Calculations on Nb2 Si6 Ti1 in C222, #21 with DFT-PBEsol yield a density of states within about 0.2 eV of the Fermi level of 0.253 states/eV per atom.